First-principles data

SiBrCl3* dissociation to SiCl3* + Br* over Si-terminated HfSi(210) (lattice constants b < c < a) was studied in RPBE//rev-vdW-DF2 (remark: the path may rise further; only an estimate, as no saddle converged), where its energy of the activated complex relative to the reactant in the gas phase equals 0.59 eV.
Within ωB97M-V/SMD//B3LYP-D4, the aqueous cleavage of the Ge-Ge bond of Ge(GeH3)(OH)2-GeH3 (a cluster model of germanium) by water (2 further explicit waters, in pure water, direct path with no adduct) (remark: this method missed its lab check; ωB97M-V's barriers for Ge and SiGe are far above those from measured etch rates) is found to have an activation free energy at 25 °C (largest rise from the reactants or any earlier minimum) of 147.6 kJ mol⁻¹ and a log10 of the Eyring rate constant per bond (s⁻¹) in pure water at 25 °C of -13.1.
Vanadium diffusion by exchange with a vacancy in CuAl2 (I4/mcm) (on Al's site, paired with a vacancy of Al) was studied in DFT-r2SCAN, where its vanadium Bader net charge in the minimum-energy state equals 0.81 e, its magnetic moment of V in the lowest-energy state equals 2.37 μ_B, its relaxation volume in the lowest-energy state equals -10.2 Å3, its d_min(V-Al) in the lowest-energy configuration equals 2.79 angstrom and its d_min(V-Cu) in the lowest-energy configuration equals 3.18 angstrom.
Within r²SCAN + T-matrix and Boltzmann transport, an As interstitial defect in baddeleyite-type HfO2 (charge +3, no free-carrier scattering, 1e20 defects/cm³, averaged over directions) (remark: this method missed its lab check on dopants that give free carriers; the defect's scattering is probably a little low; the host's anharmonic force constants fit less well than usual) is found to have a κ_lat at room temperature with defect-induced IFC changes alone (defect mass set to zero) of 9.60 W/(m·K).
Within r²SCAN with HSE06 band edges, Ga on the La site in A-type La2O3 (with the pure elements as reservoirs) (remark: not checked against measurements) is found to have an E_form (E_F at midgap) of 4.71 eV and a stable charge state q at midgap E_F of 0.00 e.
BaZrO3 perovskite (1 Zr_Ba + 1 Ba vacancy per 8 f.u.) (lowest arrangement found, stress-free, space group Pmm2, pseudocubic axes a ≤ b ≤ c) was studied in DFT-PBEsol (remark: the same calculation in PBEsol on the r2SCAN+rVV10 structure missed its lab check), where its ion-clamped dielectric constant in the a direction equals 5.02, its relative permittivity at optical frequencies for E ∥ b equals 4.93 and its ε_∞ (E ∥ c) equals 4.73.
substitutional Sc at a lattice site 0.7 Å below the stepped Mo(321) surface was studied in BEEF-vdW on rescaled rev-vdW-DF2 geometries (remark: the same calculation in rev-vdW-DF2 missed its lab check on pure metals), where its Sc-for-Mo substitution energy vs. solid scandium and molybdenum equals -1.08 eV and its segregation energy relative to the equivalent site 4.0 Å below the surface (negative if this site is favored) equals -0.93 eV.
A Ga atom (bonded to 4 O; 3.74 Å from the defect) at an O vacancy holding one H (charge +1; as H on metal; the missing O was bonded to 4 Zn; nearest metals Zn at 1.9 Å, Zn at 1.9 Å, Zn at 1.9 Å, Zn at 2.2 Å and Ga at 3.4 Å) in amorphous mixed oxide of indium, gallium and zinc in the atomic proportions 5:1:6 was studied in LAK on r²SCAN geometries (remark: such values missed their lab check; a learned potential made the glass), where its ⁷¹Ga NMR quadrupolar coupling parameter C_Q equals -9.6 MHz.
Within DFT-HSE06, Co on Hf's site in HfSiO4 (I41/amd) (charge 0, spin 5/2, about Cs symmetry, nucleus: O with 1 Si at 1.64 Å, 1 Co at 2.12 Å and 1 Hf at 2.22 Å, 2.12 Å from the atom with the most spin) is found to have a net p-electron spin within the atom's projector augmented-wave sphere of 0.075 electrons.
A C atom (in CH4Al; bonded to 3 H and Al) of the adsorbed product of the step O-AlMe(OiPr)* → O-AlHMe* + Me2C=O (earlier: AlMe2(OiPr) monomer binds at O-H and loses Me as CH4) on hydroxylated α-cristobalite SiO2(101) (single silanols, 4.9 OH/nm²) (coverage 0.61 per nm²) was studied in PBEsol ΔSCF on r²SCAN+rVV10 geometries (remark: its lab check passed, but had no case like this; the product may have lower forms), where its binding energy E_b of the carbon 1s level with respect to the vacuum level of the surface without adsorbates (calibrated to one measured line) equals 289.02 eV.
Al on the Hf site neighboring Ta on the Hf site in ordered Hf0.5Zr0.5O2 (Pc) (polar orthorhombic phase, Hf and Zr in alternate (001) planes, charge +1, spin 1/2, about C1 symmetry, nucleus: Zr with 7 O at 2.01 to 2.37 Å, 2.37 Å from the atom with the most spin) was studied in DFT-HSE06, where its ⁹¹Zr quadrupole coupling constant C_Q equals -50.0 MHz, its η equals 0.49, its N↑ − N↓ in the atom's Voronoi cell equals -0.007 electrons, its integrated s spin density inside the atomic PAW sphere equals -0.001 electrons and its d-orbital spin population in the atom's PAW sphere equals -0.005 electrons.
Within ωB97M-V//ωB97X-D3(BJ), the gas-phase acac-for-silyl exchange Pt(acac)2 + SiHCl3 → Pt(SiCl3)(acac) + Hacac (Hacac: acetylacetone (enol), acac: acetylacetonate) (remark: not checked against measurements) is found to have an enthalpy of the singlet transition state for step 2 of 2 relative to the separated reactants at 298 K of 41.4 kJ mol⁻¹.
Within DFT-r2SCAN, an extra La atom in amorphous Na2Si2O5 (charge +3, mean over cells' lowest sites) (remark: a learned potential made the glass) is found to have a QTAIM charge of La of 2.24 e and a total magnetisation of 0.0 μ_B.
Within transition-state theory on RPBE with PBEsol's prefactor, an isolated Ru adatom on Cu(100) whose top layer contains Co at a fraction of 1/4 (remark: not checked against measurements; the added element's arrangement is assumed; the prefactor is assumed, and may be tenfold off) is found to have a rate per path of the adatom exchange mechanism with a surface-layer atom at 25 °C of 1400 s⁻¹, a rate per path of the adatom exchange mechanism with a surface-layer atom at 100 °C of 110000 s⁻¹, a rate per path of the adatom exchange mechanism with a surface-layer atom at 250 °C of 1.7e+07 s⁻¹ and a rate per path of the adatom exchange mechanism with a surface-layer atom at 400 °C of 2.7e+08 s⁻¹.
interstitial H near the interfaces of the HfO2/SiO2 stack on Si(001) (1.4 Å into the amorphous SiO2 from interface 1, the upper (001) face of Si against SiO2, bonded to 2 Si at charge +1, bonded to 1 Si at charge -1) was studied in DFT-HSE06 (remark: one site in one model; its rebonding leaves an atom further out short of a bond; its depth differs with its charge; this method missed its lab check), where its ε(+1/0) − E_VBM, Si equals 0.59 eV, its trap depth below the Si conduction band, +1/0 transition equals 0.54 eV, its thermodynamic transition level ε(+1/0) relative to the valence band maximum of amorphous SiO2 equals 4.44 eV, its E_C − E_t (+1/0, a-SiO2) equals 3.03 eV, its thermodynamic transition level ε(+1/0) relative to the valence band maximum of amorphous HfO2 equals 3.79 eV and its E_C − E_t (+1/0, a-HfO2) equals 1.77 eV.
Within HSE06-D3(BJ)//r²SCAN+rVV10, the reaction P(SiH3)3(g) + Cl* → P(SiH3)2* + SiH3Cl(g) (exchange with a surface group; the two bonds swap partners) at a surface Ge atom on chlorine-terminated Ge(111) surface (1.25 nm² cell) (remark: not checked against measurements) is found to have a pre-reaction adsorption energy, negative when bound of -0.43 eV, a net reaction energy including product desorption, from separated reactants to separated products of -0.14 eV, a pre-desorption reaction energy, from separated reactants to adsorbed products of -0.43 eV and an energy cost of desorbing the gaseous product from the surface of 0.29 eV.
the gas-phase protolysis Al(CH3)3 + CH3CH2OH → Al(CH3CH2O)(CH3)2 + CH4 was studied in r²SCAN-D4//ωB97X-D3(BJ), where its ΔH_rxn at 298 K equals -150.5 kJ mol⁻¹.
Si on the As site neighboring a Ga vacancy defect in cubic GaAs (charge -1, spin 1/2, about Cs symmetry, nucleus: Ga with 4 As at 2.45 to 2.48 Å, 6.04 Å from the atom with the most spin, mean of 2 alike) was studied in DFT-HSE06 (remark: this charge is never the stable one; the isotropic part lacks core polarization), where its gallium-69 hyperfine parameter along the principal axis of weakest coupling equals 58.6 MHz, its middle principal value of A(⁶⁹Ga) by magnitude equals 59.3 MHz and its principal value of A(⁶⁹Ga) with the greatest magnitude equals 72.4 MHz.
Cu on the Ta site in ferroelectric LiTaO3 was studied in DFT-HSE06 (remark: a further charge may be stable; the carriers may be the host's own; a charge may not be stable; this method missed its lab check), where its q_max (stable charge states) equals 4 e.
Within LAK on r²SCAN geometries, a Zn atom (bonded to 5 O at 2.03 to 2.19 Å) in amorphous mixed oxide of indium, gallium and zinc in the atomic proportions 2:1:3 (defect-free, quenched sample 6) (remark: such values missed their lab check; a learned potential made the glass) is found to have a C_Q (e²qQ/h) of ⁶⁷Zn of 17.0 MHz.
the gas-phase protolysis RuCp2 + CH3C(O)OH → Ru(CH3C(O)O)Cp + CpH was studied in ωB97X-D3(BJ), where its Ru-O bond length in the first product (bond formed by the reaction) equals 2.14 angstrom, its MBO(Ru–O) for the new bond in the first product equals 0.80, its net atomic charge of Ru in the first product by Hirshfeld partitioning equals 0.37 e, its newly formed H–C bond distance in product 2 equals 1.11 angstrom and its second-product Mayer bond order for the newly created H–C bond equals 0.92.
Cl on the O site in cubic Y2O3 (net spin 1 μB at charge 0 and 2 μB at charge -1) was studied in DFT-HSE06 (remark: such values missed their lab check), where its Franck–Condon shift d_FC in charge state 0, from the geometry of charge state -1 equals 1.30 eV, its Huang–Rhys factor in charge state 0, starting from the geometry of charge state -1 equals 34, its effective mode energy in charge state 0, one-dimensional 0/-1 configuration coordinate equals 33 meV and its effective mode energy in charge state -1, one-dimensional 0/-1 configuration coordinate equals 33 meV.
Within DFT-r2SCAN, one impact of a neutral 50 eV Ar atom on β-Si3N4(0001) slab functionalized with 6.0 NH2 and 6.0 NH per square nanometre, onto which 2.7 HCl per square nanometre were added (incident along the normal, on a line that passes 1.67 Å from Cl 1.9 Å above the top and 1.51 Å from H 0.5 Å above the top, slab at 0 K) (remark: not checked against measurements; a longer run might end differently; one trajectory, not a mean) is found to have a residual energy change of the relaxed slab with the Ar and everything it emitted, at rest, versus the pristine slab and the isolated projectile of 12.17 eV.
rocksalt-phase Al0.75Sc0.25N with charge-compensating vacancies on 2.08% of the cation sublattice and 2.08% of the N sublattice (stress-free, one quasi-random Al35Sc12N47 cell) was studied in DFT-r2SCAN, where its cell length a equals 4.182 angstrom.
a 3-atom Mg cluster on bare rutile TiO2(110) (lowest heaped or upright form) was studied in r²SCAN+rVV10 (remark: depends on the slab's thickness), where its shortest Mg-Mg distance in the cluster equals 3.02 angstrom, its min. distance to a surface oxygen atom equals 1.95 angstrom, its Bader net charge on the supported cluster (positive = electron-deficient) equals 2.72 e, its μ_spin(cluster), Hirshfeld equals 0.9 μ_B and its cluster adhesion energy referenced to the unrelaxed gas-phase cluster in its supported shape (positive means bound) equals 6.07 eV.
Within r²SCAN+rVV10, the etch step (*P)2(*PH)GaCl → the surface without it + GaCl(g) (GaCl leaving; once the site has reacted with 1 HCl) on adsorbate-free GaP(110) (1.25 nm² cell) (remark: not checked against measurements; a spin crossing wasn't calculated; it's only for a move to another site; the saddle may be that of another motion) is found to have an overall barrier height with desorption, max(E_j − E_i) for state j after state i of 3.31 eV.
An In atom (bonded to 5 O; 3.87 Å from the defect) at an O vacancy with one H 2.8 Å away (charge -1; as H on metal; the missing O was bonded to 3 In and 1 Ga; the metals nearest to the vacant site are Ga at 1.4 Å, In at 2.0 Å, In at 2.5 Å, In at 3.6 Å and Ga at 3.9 Å) in amorphous mixed oxide of indium, gallium and zinc in the atomic proportions 3:1:1 was studied in DFT-r2SCAN (remark: such values missed their lab check, which had only other elements; a learned potential made the glass; metals trap two of the electrons, and in HSE06 such forms are almost never as stable as charge +1), where its C_Q(¹¹⁵In) equals 329 MHz and its quadrupole asymmetry parameter η equals 0.51.
the gas-phase ion-pair formation e⁻ + AlMe2(NC4H8) → AlMe(NC4H8)⁺ + CH3⁻ + e⁻ (ligand: pyrrolidino) was studied in B2GP-PLYP-D3(BJ)//ωB97X-D3(BJ) (remark: not checked against measurements), where its thermochemical threshold E_th(0 K) equals 9.62 eV.
Within PBEsol at r²SCAN's lattice, Sb on Si's site next to interstitial O in zinc-blende SiGe (F-43m) (an ordered alloy, charge -1, Cs symmetry, local vibrational mode: the 2nd highest of 8) is found to have a harmonic frequency calculated in the 64-atom host supercell with one k-point of 529 cm-1.
Within RPBE on rescaled r²SCAN geometries, a free-standing 1.24 nm thick (111) film of TiSi2 (Fddd) (with a the shortest axis and c the longest, 20 atomic layers, both faces Si-terminated and cut 0.28 Å above the next Si layer, with 4.4 Cl atoms/nm² adsorbed in an ordered layer on the top face) is found to have a density of states at the Fermi energy per conductor atom of 0.536 states/(eV atom).
Within DFT-r2SCAN, an O atom (bonded to 1 In and 3 Zn; 3.97 Å from the defect) at an O vacancy holding one H (charge -1; as H on metal; the missing O was bonded to 3 In and 1 Ga; nearest metals Ga at 1.8 Å, In at 2.2 Å, In at 2.4 Å, In at 2.5 Å and Ga at 3.4 Å) in amorphous mixed oxide of indium, gallium and zinc in the atomic proportions 2:1:2 (remark: not checked against measurements; a learned potential made the glass; it may ionize in a larger cell; metals trap two of the electrons, and in HSE06 such forms are almost never as stable as charge +1; without the cell's charged background, about 0.2 eV higher per unit of positive charge; with the core hole its sign may differ) is found to have an initial-state oxygen 1s core-electron binding energy minus its mean value in the film without defects of 0.00 eV and an O 1s binding energy shift in the initial-state approximation, relative to the same atom without the defect of 0.01 eV.
Within RPBE, F diffusion along the Σ13 (431)[-111] symmetric tilt grain boundary in bcc W (remark: the same calculation in r2SCAN missed its lab check) is found to have a segregation energy referenced to the solute's lowest-energy site in bulk W (negative values favor segregation) of -2.62 eV.